Task: estimate the MS-PBEl result for a bismuth-for-vanadium substitution (next to 6 Se) in trigonal Hf3V2Se9Te in No. 156 (1 of 6 replaced).
Answer: electronic DOS in a window of about ±0.4 eV centered on the Fermi energy 0.271 states/eV per atom, spin polarization near E_F 55.14 %, net spin magnetic moment per cell 4.639 μB and largest on-site spin moment 1.531 μB

Task: estimate the r2SCAN result for a neutral Ga interstitial in In3GaN4 in Cm (32-atom cell, from the pure elements).
Answer: formation energy E_f 4.63 eV

Q: What does PBEsol give for Se substituting for Te in Y5Ni2Te in Fmmm (1 in 4)?
A: The electronic DOS in a window of about ±0.4 eV centered on the Fermi energy is 1.000 states/eV per atom.

Q: What does AM05 give for neutral hydrogen at an interstitial site in tetragonal rubidium lithium telluride RbLiTe in No. 129 (48-atom host supercell, chemical potentials taken from the elemental phases) (remark: doubtful: it includes the strain energy of another functional's geometry)?
A: The formation energy E_f is 1.95 eV.

Task: estimate the r2SCAN result for Mo substituting for V in ZrVRh6 in P4/mmm (1 in 4).
Answer: length of lattice vector a 3.855 angstrom, cell length c 7.740 angstrom, avg. dopant–NN distance (12 neighbors) 2.688 angstrom and relative change in volume per atom 0.517 %

Q: What does r2SCAN give for a neutral vacancy on the lead sublattice (next to 2 S and 4 Se) in orthorhombic Pb3SnS2Se2 in No. 65 (32-atom supercell)?
A: The average outward movement of the atoms coordinating the defect site is 0.140 angstrom and the largest displacement magnitude among host-lattice atoms is 0.448 angstrom.

Task: estimate the HSE06 result for a (100)-oriented surface of tetragonal Ag2Cu3 intermetallic in No. 123 (film thickness 6.9 Å).
Answer: workfunction 4.06 eV

Q: What does PBEsol give for tetragonal La2AgCu intermetallic in No. 123?
A: The Θ_D (elastic) is 172.1 K.

Q: What does PBEsol give for a chromium-for-tantalum substitution in perovskite KTaO3 (25% Cr doping)?
A: The net spin magnetic moment per cell is 0.998 μB and the largest on-site spin moment is 0.893 μB.

Q: What does r2SCAN+D3(BJ)-ATM give for a neutral vacancy on the indium sublattice (site 3 of 3) in triclinic indium gallium phosphide In6GaP7 in No. 1 (28-atom supercell)?
A: The theoretical largest spacing between adjacent energy levels near the Fermi level is 1.105 eV and the theoretical gap between the highest occupied and lowest unoccupied levels is 0.000 eV.

Q: What does vdW-DF-C09 give for a (001)-oriented surface of tetragonal Hf2Sn intermetallic in No. 139 (film thickness 14.4 Å) (remark: doubtful: it includes the strain energy of another functional's geometry)?
A: The E_surf is 3.00 J/m^2.

Q: What does HSEsol give for a (001)-oriented surface of tetragonal CrPd4 intermetallic in No. 87 (film thickness 5.8 Å) (remark: not the ground state)?
A: The magnetic moment is 0.73 Bohr magnetons per atom.

Task: estimate the PET-OMAD-S (machine-learned potential) result for orthorhombic BaMg2Au intermetallic in No. 63.
Answer: B_0 32 GPa

Task: estimate the PBEsol result for a (010)-oriented surface of monoclinic Mg6InGa5 intermetallic in No. 12 (film thickness 12.9 Å).
Answer: workfunction 3.87 eV

Q: What does HSE06 give for cubic PtSbAs in No. 198?
A: The theoretical band gap is 0.34 eV.

Task: estimate the HSE06 result for cubic Ta3SiGe4 in No. 215.
Answer: electronic DOS in a window of about ±0.4 eV centered on the Fermi energy 0.547 states/eV per atom

Task: estimate the r2SCAN+rVV10 result for Ti substituting for Rh in Mg2RhBiO6 in R3 (1 in 4) (remark: doubtful: it includes the strain energy of another functional's geometry).
Answer: substitutional energy -7.08 eV

Q: What does r2SCAN+SOC give for a neutral In-on-Cu antisite (site 2 of 2) in Cu6InGa in P-6m2 (24-atom cell, from the pure elements) (remark: doubtful: it includes the strain energy of another functional's geometry)?
A: The formation energy E_f is 0.82 eV.

Task: estimate the PBEsol result for tetragonal cesium indium bromide Cs3InBr4 in No. 139.
Answer: elastic tensor component C33 32.49 GPa, elastic tensor component C44 2.90 GPa, ω_max(Γ) of the simulation cell 92.55 cm^-1, polycrystalline Poisson's ratio ν (Hill average) 0.322, polycrystalline longitudinal sound velocity 2.339 km/s and speed of sound (shear waves, polycrystal) 1.198 km/s

Q: What does HSE06 give for the (010) surface of Ir2MnTe6 in C2/m (5.9 Å film)?
A: The electronic DOS in a window of about ±0.2 eV centered on the Fermi energy is 0.270 states/eV per atom, the spin polarization near E_F is 5.97 % and the largest on-site spin moment is 4.383 μB.

Q: What does PBEsol give for a (101)-oriented surface of tetragonal Ca5Pd4Au intermetallic in No. 123 (film thickness 13.7 Å)?
A: The workfunction is 3.37 eV.

Q: What does r2SCAN give for monoclinic SrSbS2I (110) in No. 11 (film thickness 12.6 Å)?
A: The E_vac − E_CBM is 3.95 eV.

Task: estimate the PBEsol result for an iridium-for-platinum substitution (next to 1 Al, 2 Ge, 4 Pt and 4 Sc) in orthorhombic scandium platinum aluminum germanide Sc2Pt4AlGe in No. 38 (1 of 12 replaced).
Answer: electronic DOS in a window of about ±0.4 eV centered on the Fermi energy 0.352 states/eV per atom

Task: estimate the HSE06 result for monoclinic In3AsS3 in No. 8.
Answer: theoretical band gap 1.15 eV